Calculated properties

At the PBEsol level, VPd6In (space group P4/mmm) (at 5 GPa) shows a near-Fermi-level density of states (DOS, window half-width ≈ 0.2 eV) of 0.544 states/eV per atom, a spin polarisation in the vicinity of the Fermi level of 19.64 % and a largest on-site spin moment of 0.146 μB.

According to PBEsol, Pt2Al3 (space group P-3m1) (-2.4% uniaxial strain along [0001]) has a near-Fermi-level density of states (DOS, window half-width ≈ 0.2 eV) of 0.182 states/eV per atom and a uniaxial stress (tension positive) of -7.058 GPa.

According to PBEsol, hexagonal Cd1 Co1 (space group P6/mmm, hexagonal) (spins 120° order) has a near-Fermi-level density of states (DOS, window half-width ≈ 0.2 eV) of 1.299 states/eV per atom and a largest on-site spin moment of 0.756 μB.

According to AM05, Al3Cu4 (space group I4/mmm) (+1% uniaxial strain along [001], other dimensions held) has a near-Fermi-level density of states (DOS, window half-width ≈ 0.2 eV) of 0.196 states/eV per atom.